Relaxed structures from a DFT study of EtSH adsorbed on Ge(110), with one H on each top Ge atom

They can include metastable forms and reference structures, such as a clean host or a free molecule. Learned potentials proposed many of the starting structures, and made any amorphous part.

A slab (C2Ge60H30S), relaxed in r2SCAN+rVV10 with the first 24 atoms held:
93
Lattice="11.9997 0 0 0 11.3135 0 0 0 31" pbc="T T F"
H 2 0.518 5
H 6 0.518 5
H 10 0.518 5
H 0 3.724 5
H 4 3.724 5
H 8 3.724 5
H 2 6.175 5
H 6 6.175 5
H 10 6.175 5
H 0 9.381 5
H 4 9.381 5
H 8 9.381 5
Ge 2 1.414 6.253
Ge 6 1.414 6.253
Ge 10 1.414 6.253
Ge 0 2.828 6.253
Ge 4 2.828 6.253
Ge 8 2.828 6.253
Ge 2 7.071 6.253
Ge 6 7.071 6.253
Ge 10 7.071 6.253
Ge 0 8.485 6.253
Ge 4 8.485 6.253
Ge 8 8.485 6.253
Ge 1.999 0 8.233
Ge 6 0 8.234
Ge 10 0 8.234
Ge -0.001 4.243 8.233
Ge 4 4.243 8.233
Ge 8.001 4.243 8.233
Ge 1.999 5.655 8.232
Ge 6 5.655 8.233
Ge 10 5.656 8.233
Ge 0 9.9 8.233
Ge 4 9.902 8.229
Ge 8 9.9 8.234
Ge 1.999 1.414 10.226
Ge 6 1.415 10.226
Ge 10.001 1.413 10.227
Ge 0 2.832 10.228
Ge 3.999 2.831 10.228
Ge 8.001 2.829 10.226
Ge 1.999 7.069 10.222
Ge 6.001 7.069 10.225
Ge 10 7.069 10.227
Ge 0 8.485 10.224
Ge 3.999 8.483 10.214
Ge 8 8.485 10.226
Ge 0.004 4.247 12.222
Ge 3.995 4.247 12.221
Ge 8.002 4.242 12.22
Ge 1.999 5.67 12.224
Ge 6 5.654 12.218
Ge 10.001 5.658 12.224
Ge -0.001 9.892 12.221
Ge 3.999 9.899 12.201
Ge 8 9.9 12.22
Ge 1.997 11.31 12.217
Ge 5.999 11.312 12.217
Ge 10.002 11.312 12.219
Ge 2.001 1.426 14.19
Ge 5.998 1.428 14.19
Ge 10.001 1.428 14.192
Ge 0.002 2.813 14.192
Ge 3.999 2.813 14.191
Ge 8 2.81 14.191
Ge 1.995 7.092 14.209
Ge 6.002 7.089 14.187
Ge 10.001 7.087 14.198
Ge 4.001 8.471 14.17
Ge 8.002 8.472 14.194
Ge 11.997 8.476 14.206
H 2.002 0.527 15.444
H 5.995 0.531 15.444
H 10.002 0.533 15.445
H 0.004 3.706 15.448
H 3.998 3.708 15.447
H 7.997 3.706 15.445
H 2.011 6.168 15.438
H 5.992 6.195 15.444
H 9.995 6.189 15.449
H 4.027 9.406 15.396
H 7.994 9.368 15.448
H 11.983 9.389 15.444
H 3.863 7.123 16.855
H 2.512 9.445 17.064
H 5.064 9.217 17.61
C 3.717 7.545 17.853
S 2.137 8.45 17.887
H 5.82 7.762 18.266
C 4.913 8.371 18.284
H 3.553 6.704 18.531
H 4.776 8.764 19.291

A slab (C2Ge60H30S), relaxed in r2SCAN+rVV10 with the first 24 atoms held:
93
Lattice="11.9997 0 0 0 11.3135 0 0 0 31" pbc="T T F"
H 2 0.518 5
H 6 0.518 5
H 10 0.518 5
H 0 3.724 5
H 4 3.724 5
H 8 3.724 5
H 2 6.175 5
H 6 6.175 5
H 10 6.175 5
H 0 9.381 5
H 4 9.381 5
H 8 9.381 5
Ge 2 1.414 6.253
Ge 6 1.414 6.253
Ge 10 1.414 6.253
Ge 0 2.828 6.253
Ge 4 2.828 6.253
Ge 8 2.828 6.253
Ge 2 7.071 6.253
Ge 6 7.071 6.253
Ge 10 7.071 6.253
Ge 0 8.485 6.253
Ge 4 8.485 6.253
Ge 8 8.485 6.253
Ge 2 0 8.233
Ge 6 -0.001 8.233
Ge 9.999 -0.001 8.232
Ge 0 4.243 8.234
Ge 4 4.243 8.232
Ge 8 4.243 8.233
Ge 2 5.655 8.232
Ge 6 5.656 8.232
Ge 10 5.655 8.234
Ge 0 9.901 8.229
Ge 4 9.9 8.233
Ge 8 9.899 8.233
Ge 2 1.415 10.225
Ge 6.001 1.414 10.225
Ge 9.999 1.414 10.224
Ge -0.001 2.831 10.229
Ge 4.001 2.829 10.224
Ge 8.001 2.831 10.226
Ge 2 7.068 10.226
Ge 5.999 7.07 10.225
Ge 10.001 7.068 10.227
Ge 0 8.484 10.216
Ge 3.999 8.485 10.225
Ge 8 8.484 10.225
Ge 2 0.002 12.217
Ge 6 0 12.219
Ge 9.999 0.002 12.217
Ge 4 4.239 12.219
Ge 8.001 4.245 12.221
Ge 11.999 4.236 12.231
Ge 1.999 5.65 12.218
Ge 5.999 5.655 12.217
Ge 10.002 5.659 12.226
Ge 0 9.903 12.201
Ge 3.999 9.9 12.218
Ge 8 9.9 12.216
Ge 1.999 1.423 14.196
Ge 6 1.43 14.191
Ge 9.996 1.424 14.194
Ge 3.998 2.81 14.191
Ge 8.001 2.813 14.19
Ge 11.997 2.804 14.207
Ge 2.002 7.083 14.186
Ge 5.998 7.083 14.19
Ge 10.002 7.095 14.199
Ge 0.008 8.473 14.167
Ge 4 8.47 14.19
Ge 7.995 8.472 14.189
H 2.011 0.52 15.443
H 6.002 0.532 15.444
H 9.986 0.528 15.443
H 3.998 3.708 15.443
H 8.001 3.708 15.443
H 1.99 6.195 15.446
H 6 6.189 15.444
H 0.036 9.399 15.398
H 3.997 9.364 15.445
H 7.979 9.372 15.441
H 11.998 3.702 15.457
H 10.012 6.201 15.453
H 10.075 9.924 16.66
H 0.62 10.464 17.248
H 11.528 8.072 17.567
C 10.355 9.881 17.714
H 9.826 7.806 17.957
S 11.698 11.074 18.014
C 10.683 8.462 18.137
H 9.514 10.278 18.286
H 10.941 8.416 19.195

A slab (C2Ge60H30S), relaxed in r2SCAN+rVV10 with the first 24 atoms held:
93
Lattice="11.9997 0 0 0 11.3135 0 0 0 31" pbc="T T F"
H 2 0.518 5
H 6 0.518 5
H 10 0.518 5
H 0 3.724 5
H 4 3.724 5
H 8 3.724 5
H 2 6.175 5
H 6 6.175 5
H 10 6.175 5
H 0 9.381 5
H 4 9.381 5
H 8 9.381 5
Ge 2 1.414 6.253
Ge 6 1.414 6.253
Ge 10 1.414 6.253
Ge 0 2.828 6.253
Ge 4 2.828 6.253
Ge 8 2.828 6.253
Ge 2 7.071 6.253
Ge 6 7.071 6.253
Ge 10 7.071 6.253
Ge 0 8.485 6.253
Ge 4 8.485 6.253
Ge 8 8.485 6.253
Ge 10 -0.001 8.233
Ge 0 4.243 8.234
Ge 4 4.244 8.229
Ge 8 4.242 8.233
Ge 2 5.656 8.232
Ge 6.001 5.656 8.232
Ge 9.999 5.656 8.233
Ge -0.001 9.9 8.232
Ge 4 9.9 8.234
Ge 8 9.9 8.233
Ge 2 11.312 8.233
Ge 6 11.312 8.233
Ge 2 1.411 10.226
Ge 6 1.411 10.227
Ge 10 1.412 10.225
Ge 0 2.827 10.226
Ge 4 2.826 10.217
Ge 8 2.828 10.226
Ge 1.999 7.072 10.223
Ge 6.001 7.071 10.222
Ge 9.999 7.07 10.226
Ge 4.001 8.486 10.228
Ge 8 8.488 10.226
Ge 11.998 8.486 10.225
Ge 5.999 -0.001 12.225
Ge 9.999 0.002 12.221
Ge 4.001 4.248 12.2
Ge 8 4.242 12.218
Ge 11.999 4.242 12.218
Ge 1.998 5.655 12.213
Ge 6.003 5.658 12.214
Ge 9.999 5.657 12.22
Ge 4.001 9.893 12.229
Ge 8.001 9.9 12.221
Ge 11.998 9.899 12.219
Ge 2.001 11.307 12.22
Ge 1.997 1.429 14.187
Ge 6.001 1.438 14.194
Ge 9.997 1.433 14.194
Ge -0.001 2.815 14.193
Ge 3.995 2.814 14.164
Ge 8.001 2.823 14.198
Ge 1.996 7.081 14.187
Ge 6.008 7.072 14.195
Ge 9.998 7.084 14.193
Ge 4.006 8.454 14.2
Ge 7.998 8.468 14.191
Ge 11.998 8.467 14.19
H 2.01 0.54 15.446
H 9.999 0.535 15.446
H 0.007 3.711 15.446
H 3.979 3.733 15.401
H 7.998 3.722 15.448
H 1.98 6.174 15.435
H 6.042 6.162 15.438
H 9.999 6.187 15.446
H 0.004 9.363 15.444
H 7.997 9.364 15.444
H 5.987 0.549 15.453
H 4.001 9.349 15.455
H 4.089 5.706 16.713
H 5.519 3.51 17.106
H 2.902 3.666 17.613
C 4.2 5.388 17.753
S 5.797 4.533 17.934
H 2.086 5.154 18.099
C 3.006 4.574 18.211
H 4.315 6.293 18.354
H 3.108 4.28 19.255

A slab (C2Ge60H30S), relaxed in r2SCAN+rVV10 with the first 24 atoms held:
93
Lattice="11.9997 0 0 0 11.3135 0 0 0 31" pbc="T T F"
H 2 0.518 5
H 6 0.518 5
H 10 0.518 5
H 0 3.724 5
H 4 3.724 5
H 8 3.724 5
H 2 6.175 5
H 6 6.175 5
H 10 6.175 5
H 0 9.381 5
H 4 9.381 5
H 8 9.381 5
Ge 2 1.414 6.253
Ge 6 1.414 6.253
Ge 10 1.414 6.253
Ge 0 2.828 6.253
Ge 4 2.828 6.253
Ge 8 2.828 6.253
Ge 2 7.071 6.253
Ge 6 7.071 6.253
Ge 10 7.071 6.253
Ge 0 8.485 6.253
Ge 4 8.485 6.253
Ge 8 8.485 6.253
Ge 5.999 -0.001 8.234
Ge 0 4.244 8.233
Ge 4 4.243 8.233
Ge 8 4.245 8.23
Ge 2 5.657 8.234
Ge 5.999 5.657 8.233
Ge 10 5.657 8.233
Ge 0 9.899 8.233
Ge 4 9.9 8.233
Ge 8 9.9 8.233
Ge 2 11.312 8.233
Ge 10 11.311 8.231
Ge 2 1.412 10.225
Ge 6 1.413 10.226
Ge 9.999 1.414 10.221
Ge 0.001 2.828 10.224
Ge 3.999 2.828 10.225
Ge 7.999 2.827 10.218
Ge 2.001 7.073 10.226
Ge 6 7.07 10.226
Ge 9.999 7.071 10.226
Ge -0.001 8.487 10.227
Ge 4.002 8.489 10.228
Ge 7.999 8.487 10.226
Ge 2 0 12.221
Ge 6.001 0.01 12.228
Ge 9.998 0.003 12.215
Ge 0.002 4.245 12.215
Ge 3.999 4.241 12.219
Ge 8 4.231 12.214
Ge 6.001 5.649 12.214
Ge 9.997 5.65 12.214
Ge 2.001 5.659 12.219
Ge 4.003 9.903 12.222
Ge 7.998 9.903 12.22
Ge 11.999 9.902 12.221
Ge 2.001 1.431 14.193
Ge 6 1.438 14.207
Ge 10 1.44 14.183
Ge 0.004 2.818 14.188
Ge 3.999 2.818 14.196
Ge 7.998 2.825 14.205
Ge 2 7.088 14.192
Ge 5.998 7.076 14.186
Ge 10.001 7.077 14.186
Ge 4.003 8.468 14.191
Ge 7.999 8.456 14.179
Ge 11.996 8.469 14.191
H 1.995 0.535 15.447
H 5.983 0.528 15.449
H 10.027 0.526 15.425
H 3.991 3.719 15.445
H 11.998 3.713 15.444
H 8.01 3.761 15.424
H 1.999 6.192 15.445
H 6.001 6.184 15.442
H 9.999 6.185 15.442
H 7.999 9.338 15.442
H 4.01 9.361 15.447
H 11.987 9.363 15.447
H 8.059 11.167 16.626
H 9.337 2.059 17.407
C 8.183 0.001 17.7
H 10.313 10.96 17.738
S 8.183 1.789 18.04
H 9.33 9.516 18
C 9.406 10.585 18.218
H 7.271 10.951 18.179
H 9.516 10.715 19.295
